Crystal  Symmetry  Functional  Calculated electronic band gap [eV]
manganese sulfate (MnSO4)  Cmcm, no. 63  DFT-HSE06  5.01
ordered Sn0.25Ge0.5Si0.25O2  P-1, no. 2  WC  1.23